Calculated properties

## amorphous Ga-Zn oxide (Ga:Zn = 1:1), O atom (bonded to 2 Ga and 1 Zn; 3.13 Å from the defect) at interstitial H (charge -1; as H on metal; nearest metals Zn at 1.6 Å, Zn at 1.7 Å, Ga at 2.8 Å, Ga at 3.3 Å and Zn at 3.4 Å)
r²SCAN results
remark: not checked against measurements; a learned potential made the glass; usually not the lowest form at this charge; includes a lasting rearrangement of the glass; without the cell's charged background, about 0.2 eV higher per unit of positive charge; with the core hole its sign may differ
O 1s XPS binding energy shift (initial-state approximation) referenced to the mean of all O sites in the defect-free film: -0.05 eV
initial-state O 1s core-level binding energy shift relative to the same atom in the defect-free structure: -0.12 eV

## amorphous HfO2 on amorphous InGa3Zn2O8, O vacancy with added 2 F (charge 0; 0.2 Å into the amorphous HfO2 from the interface; nearest its centre are F at 1.1 Å, F at 1.3 Å and Hf at 1.9 Å) in a stack
PBEsol on HSE06 geometries results
remark: atoms' shifts narrowly missed their lab check; one small model of the interface; includes a wider rearrangement of the stack; a lower structure may be missing
initial-state O 1s XPS shift produced by the defect at a single atomic site 2.9 Å from its center: -0.08 eV
initial-state O 1s XPS shift produced by the defect at a single atomic site 3.0 Å from its center: 0.06 eV
initial-state Zn 2p XPS shift produced by the defect at a single atomic site 3.1 Å from its center: -0.29 eV
initial-state O 1s XPS shift produced by the defect at a single atomic site 3.2 Å from its center: -0.01 eV
initial-state O 1s XPS shift produced by the defect at a single atomic site 3.3 Å from its center: -0.23 eV
initial-state Zn 2p XPS shift produced by the defect at a single atomic site 3.3 Å from its center: 0.11 eV

## Cr(C$_{3}$H$_{2}$O$_{4}$)$_{2}$(H$_{2}$O)$_{2}$⁻ (aq), octahedral, quartet, ligand bound by 4 carboxyl O; ligand, in any protonation state: malonate
B3LYP-D4/C-PCM with 12 explicit outer waters results
d$_{av}$(Cr–O_carboxyl): 1.954 Å
mean bond length ⟨Cr–O$_{w}$⟩: 2.027 Å
number of hydrogen bonds accepted from the solute by outer-shell water molecules: 4
number of solute–outer water hydrogen bonds with the solute as acceptor: 8

## reactant complex of the gas-phase oxidative addition Cu(acac) + CH3OH → CuH(CH3O)(acac), singlet; acac: acetylacetonate
PBE0-D3(BJ)//ωB97X-D3(BJ) results
remark: not checked against measurements
298 K enthalpy referenced to the isolated reactants: -70.2 kJ mol⁻¹

## uncoated MgO(100) substrate, ordered monolayer of the sulfonic acid C12H26O3S (R-SO3H → RSO3* + H*, R = dodecyl, H* on a surface anion)
BEEF-vdW on rev-vdW-DF2 geometries results
remark: not checked against measurements; a small difference, which magnifies errors
ΔE$_{rxn}$ per additional molecule for a coverage change from 3.25 to 3.79 nm⁻² (exothermic if negative): 0.4 eV
ΔE$_{rxn}$ per additional molecule for a coverage change from 3.79 to 4.55 nm⁻² (exothermic if negative): -3.5 eV

## a-Y$_{2}$Si$_{2}$O$_{7}$, reaction Si-O + NH3 → Si-NH2 + H-O of one molecule with one Si-O bond, at the TS of a bond of 1.64 Å taken as typical, attacked Si having 4 O neighbours, leaving O having 1 Si and 2 Y neighbours at 121° and 128° from the bond
r2SCAN+rVV10 results
remark: a learned potential made the glass; other bonds change too; the highest of 4 saddles; the H passes by way of another atom; a higher saddle may lie on the way
distance of the departing oxygen atom from the attacked silicon atom: 2.57 Å
r(Si_attacked–N_molecule): 1.76 Å
N(molecule)–H(transferred) distance: 2.34 Å
internuclear distance r from the migrating H to the leaving-group O: 1.00 Å

## the reaction Mo(CO)2* → Mo(CO)* + CO* on Mo(110) precovered with 11.6 C per nm², 1.12 nm² cell
r2SCAN+rVV10//rev-vdW-DF2 results
remark: the same calculation in rev-vdW-DF2 missed its lab check on clean surfaces' barriers; the surface itself rearranges; the layer rearranges into a lower form than its reference; the layer has a lower arrangement that the search missed; counts from the reactant's rearranged layer; the search may have missed a lower arrangement of the layer; may include a further rebuilding of the surface
activation energy from the adsorbed reactant: 1.47 eV
activation energy of the reverse reaction from the separately adsorbed products: 1.06 eV

## gas-phase reaction between GeH$_{4}$ and NH$_{2}$ yielding GeH$_{3}$ and NH$_{3}$ by abstraction
CCSD(T)//ωB97X-D3(BJ) results
remark: the same calculation in ωB97M-V missed its lab check on activation energies; its basis overbinds saddles with such heavy atoms, so the barrier is probably too low
enthalpy of activation at 298 K (doublet pathway, from separated reactants): 14.4 kJ mol⁻¹

## tetragonal SrTiO3 (I4/mcm), Rh on Ti's site, charge +1, spin 1, about C1 symmetry, nucleus: Sr with 12 O at 2.66 to 2.86 Å, 3.38 Å from the atom with the most spin
HSE06 results
remark: some of the distortion may be the host's own
C$_{Q}$(⁸⁷Sr): 6.51 MHz
asymmetry parameter η: 0.84
net unpaired spin inside the atomic Voronoi polyhedron: 0.002 electrons
PAW-sphere p spin population of the atom: 0.001 electrons

## Hf$_{0.5}$Zr$_{0.5}$O$_{2}$:Gd (Pca2₁, 12.5% cation-site substitution, 3.12% of O sites vacant for charge balance), ε$_{xx}$ = ε$_{yy}$ = 0% referred to the polar phase's (111) plane, this phase's own lowest-energy orientation, one SQS realization, Hf$_{14}$Zr$_{14}$Gd$_{4}$O$_{62}$
r2SCAN+rVV10 results
CN_eff(O): 3.3
d$_{mean}$(O), bond length: 2.147 Å

## reaction of HF$_{2}$⁻ with SiF$_{3}$-CH$_{2}$OH in water that breaks the Si-C bond (cluster model of an as-made or post-plasma low-k film), 3 added explicit waters, c(etchant) = 1 mol/L, along the associative path
r2SCAN-D4/SMD//B3LYP-D4 results
remark: this method missed its lab check; the change with temperature is unreliable
lg(k/s⁻¹) per bond from Eyring theory at 80 °C and c(etchant) = 1 mol/L: -1.3

## substitutional W on the Hf site near the interface of amorphous HfO$_{2}$ on monolayer WSe$_{2}$, at a depth of 5.9 Å in amorphous HfO$_{2}$ from interface 1, 7-fold coordinated by O
TASK results
remark: one site in one model; not converged with the cell's size; the same calculation in HSE06 missed its lab check
disproportionation energy U_eff for 2 D^q → D^(q+1) + D^(q−1), q = 0: 1.80 eV

## alpha-quartz germanium oxide, iron interstitial (Fe$_{i}$)
r2SCAN with HSE06 band edges results
remark: a lower state may be missing; a further charge may be stable
highest stable defect charge state: 3 e
lowest value of q among the stable charge states: -1 e

## beta-trisilicon tetranitride, boron interstitial (B$_{i}$), net charge +1 e
PBEsol (partly with r2SCAN force constants) + T-matrix results
remark: not checked against measurements; the defect's scattering is probably a little low; a charged defect's resonance can depend on the cell's size; this method makes the pure crystal's conductivity far too high
lowest resonance frequency of phonon scattering from scattering phase shifts, sharp and broad resonances alike: 4.3 THz

## (Ni_WV_S) pair in suspended monolayer 2H-WS$_{2}$
HSE06 results
remark: the spin is unsure; such sites, shapes and spins missed their lab check
total magnetic moment (spin only) in charge state -1: 1 μB

## HCO* → CH* + O* on δ-Ni$_{2}$Si(100) (b < a < c), Ni-terminated, 15.3 Si nm⁻² precoverage, in-plane cell area 1.05 nm²
RPBE//rev-vdW-DF2 results
remark: not checked against measurements
ΔE$_{rxn}$ (species adsorbed separately): -1.80 eV

## amorphous indium-gallium oxide (1:5 In:Ga), O vacancy holding one H (charge 0; as H on metal; the missing O was bonded to 4 Ga; nearest metals Ga at 1.9 Å, Ga at 2.1 Å, Ga at 2.5 Å, Ga at 2.5 Å and Ga at 2.6 Å)
LAK on r2SCAN geometries results
remark: not checked against measurements; a learned potential made the glass; it may ionize in a larger cell; this form is never the stable one in HSE06
root-mean-square width of the entire electron spin resonance spectrum arising from indium, gallium and hydrogen hyperfine interactions: 104.7 mT
standard deviation σ of the entire In, Ga and H hyperfine pattern in ESR after removing the nucleus with the largest contribution: 19.2 mT
participation ratio P of the spin distribution (~180-atom cell, whole cell = 1): 0.028

## ZrO$_{2}$:Sr (Pca2₁, 6.25% cation-site substitution, 3.12% of O sites vacant for charge balance), (111) thin film, -2% epitaxial strain, one Zr$_{30}$Sr$_{2}$O$_{62}$ SQS supercell, lowest unconstrained path found for ferroelectric switching of 32 f.u.
r2SCAN+rVV10 results
remark: not checked against measurements; the path passes a structure below both polar states
polarisation switching barrier: 20.8 meV per formula unit

## reaction Ir(MeCp)(cod)* → Ir(cyclo[C(CH2)CHCHCHCH])(cod)* + H* on Ir(211) precovered with 1.1 (MeCp) per nm², 1.82 nm² cell, cod: 1,5-cyclooctadiene
rev-vdW-DF2 results
remark: this method missed its lab check on clean surfaces' barriers
transition-state energy relative to the gas-phase reactant: -3.37 eV

## amorphous In-Ga-Zn oxide (In:Ga:Zn = 1:4:1), O atom (bonded to 2 Ga and 1 Zn; 3.32 Å from the defect) at interstitial H (charge -1; as a hydroxyl; nearest metals Ga at 2.5 Å, In at 2.7 Å, In at 2.8 Å, In at 3.2 Å and Ga at 3.2 Å)
r²SCAN results
remark: not checked against measurements; a learned potential made the glass; metals trap two of the electrons, and in HSE06 such forms are almost never as stable as charge +1; without the cell's charged background, about 0.2 eV higher per unit of positive charge; with the core hole its sign may differ
O 1s XPS binding energy shift (initial-state approximation) referenced to the mean of all O sites in the defect-free film: -0.39 eV
initial-state O 1s core-level binding energy shift relative to the same atom in the defect-free structure: 0.14 eV

## rhombohedral lanthanum aluminum oxide, manganese at the aluminum position (Mn$_{Al}$)
r²SCAN results
nearest-neighbor Mn-O distance (charge state 0): 1.90 Å
Mn off-site displacement, q = 0: 0.00 Å
nearest-neighbor Mn-O distance (charge state -1): 2.05 Å
Mn off-site displacement, q = -1: 0.00 Å

## TaC (Fm-3m), free-standing 0.89 nm thick (100) film, 4 atomic layers, 300 K, current along [001]
RPBE on rescaled r2SCAN geometries results
remark: not checked against measurements
width-normalized ballistic conductance: 10.3 G₀/nm
area-normalized ballistic conductance: 0.886 ×10¹⁵ S/m²
ballistic conductance per unit area normalised by its bulk value: 0.955
conductivity normalised by its bulk value at the same constant τ: 0.823

## thermal atomic layer deposition of CoSi$_{2}$ on the Co/Si-terminated CoSi$_{2}$(110) surface with cyclopentadienylcobalt dicarbonyl followed by SiH$_{4}$ and then H$_{2}$, doses: 10 Pa for 2 s then 100 Pa for 10 s then 100 Pa for 10 s, with 5 s purges
a mean-field microkinetic model on RPBE//rev-vdW-DF2 (worse than guessing on published processes) results
remark: this model missed its lab check; the precursor already loosens a ligand as it lands; the model has no sink for the precursor's carbon, so any that stays limits growth; no growth of CoSi2; that may be false, as this functional puts deposition too far uphill; not yet steady
net areal density of Co atoms added per cycle at 100 °C: 0.00 atoms/nm²
net areal density of Si atoms added per cycle at 100 °C: 0.0066 atoms/nm²

## RhCl(CO) adsorbed on Rh(211) precovered with 15.0 O per nm², 1.07 nm² cell
optB88-vdW//rev-vdW-DF2 results
remark: the same calculation in rev-vdW-DF2 missed its lab check on clean surfaces; the surface itself rearranges; the layer rearranges into a higher form than its reference, and a lower one may exist; the search may have missed a lower arrangement of the layer; it binds differently on the clean surface
ΔE$_{ads}$ relative to the clean surface (positive = weaker adsorption): 1.48 eV

## gaseous SiCl2(OH2), name: aquadichlorosilicon
G0W0@ωB97X-D3(BJ)//ωB97X-D3(BJ) results
ionisation energy of occupied level 1, counted from the highest, degenerate levels grouped: 9.3 eV
ionisation energy of occupied level 2, counted from the highest, degenerate levels grouped: 11.3 eV
ionisation energy of occupied level 3, counted from the highest, degenerate levels grouped: 11.8 eV
ionisation energy of occupied level 4, counted from the highest, degenerate levels grouped: 12.1 eV
ionisation energy of occupied level 5, counted from the highest, degenerate levels grouped: 12.6 eV
ionisation energy of occupied level 6, counted from the highest, degenerate levels grouped: 13.5 eV

## Al(CH$_{3}$CH(CH$_{2}$)CH$_{3}$)* → Al* + CH$_{3}$CH(CH$_{2}$)CH$_{3}$* on Al-terminated NiAl(100)
optB88-vdW//rev-vdW-DF2 results
remark: the same calculation in rev-vdW-DF2 missed its lab check; the barrier may be too low, as DFT didn't follow the whole path
activation energy from the adsorbed reactant: 0.74 eV

## baddeleyite-type hafnium dioxide, defect pair of a lithium interstitial and zirconium at the hafnium position (Li$_{i}$–Zr$_{Hf}$), net charge +1 e
r²SCAN results
remark: such values missed their lab check
O 1s XPS binding energy shift from the pristine host (initial-state approximation, one atom 4.8 Å away from the defect center): 0.29 eV
O 1s XPS binding energy shift from the pristine host (initial-state approximation, one atom 5.1 Å away from the defect center): 0.33 eV

## gas-phase ligand exchange Sc(N(CH3)2)3 + Zn(C2H5)2 → Sc(N(CH3)2)2(C2H5) + Zn(N(CH3)2)(C2H5)
ωB97M-V//ωB97X-D3(BJ) results
remark: not checked against measurements
reaction enthalpy ΔH$_{r}$ (298 K): 75.5 kJ mol⁻¹
reaction Gibbs free energy (T = 100 °C, p = 1 bar): 67.3 kJ mol⁻¹
reaction Gibbs free energy (T = 200 °C, p = 1 bar): 65.1 kJ mol⁻¹
reaction Gibbs free energy (T = 300 °C, p = 1 bar): 62.9 kJ mol⁻¹
reaction Gibbs free energy (T = 400 °C, p = 1 bar): 60.7 kJ mol⁻¹

## oxygen vacancy (V_O) in the vicinity of the SiO$_{2}$/GaN(1$\bar{1}$00) interface, at a depth of 5.4 Å in amorphous SiO$_{2}$ from interface 1, 2-fold coordinated by Si
HSE06 results
remark: one site in one model; this method missed its lab check
A$_{iso}$(29Si) of the atom with the highest spin population, q = +1: -320.1 MHz

## tetragonal titanium trialuminide (TiAl$_{3}$) (I4/mmm, No. 139), vacancy-assisted tungsten migration, W_Al + V_Al start, lowest-energy pair with W on the Ti site, rich limits from the elemental phases or spontaneous vacancy formation, competing phases ignored
PBEsol on r2SCAN geometries results
remark: the same calculation in r2SCAN missed its lab check; a lower, disordered structure isn't counted; an upper bound; diffusion in real samples may be far faster
diffusion activation energy at the equilibrium vacancy concentration under Ti-rich conditions: 2.82 eV
diffusion activation energy at the equilibrium vacancy concentration under Al-rich conditions: 3.36 eV

## amorphous indium-gallium oxide (2:1 In:Ga), O atom (bonded to 3 In and 1 Ga; 3.83 Å from the defect) at interstitial H (charge -1; as H on metal; nearest metals Ga at 1.7 Å, In at 2.2 Å, In at 2.8 Å, Ga at 2.9 Å and Ga at 3.1 Å)
HSE06 on r2SCAN geometries results
remark: such values missed their lab check; a learned potential made the glass; the structure isn't a minimum in HSE06; usually not the lowest form at this charge
NQCC C_Q for ¹⁷O: -1.15 MHz

## wurtzite-structure GaN containing 16.7 at.% beryllium and 16.7 at.% hafnium relative to total cations, no applied stress, one SQS realization with cell contents Ga$_{32}$Be$_{8}$Hf$_{8}$N$_{48}$, uniformly poled (one domain)
PBEsol results
remark: the same calculation in r2SCAN+rVV10 missed its lab check
piezo coefficient d33: 11.2 pm/V
piezo coefficient d31: -4.5 pm/V
piezo coefficient d15: -2.5 pm/V
piezoelectric strain coefficient d33,f of a laterally clamped film, along c: 7.28 pm/V